Calculated properties

Q: What does optB88-vdW//rev-vdW-DF2 give for the reaction SiH3CH3* → SiH2CH3* + H* on Si-terminated MnP-type RhSi(011) (axes b < a < c) precovered with 8.8 CH3 per nm² (periodic surface cell of 1.58 square nanometres) (remark: the same calculation in rev-vdW-DF2 missed its lab check on clean surfaces' barriers; the layer rearranges into a lower form than its reference; the layer has a lower arrangement that the search missed; the barrier may be too high, as the path starts above the reactants' lowest state; counts from the reactant's rearranged layer; the top may be too high, as its layer is in a higher form than the reactant's; the search may have missed a lower arrangement of the layer)?
A: The activation barrier from the adsorbed reactant is 1.36 eV.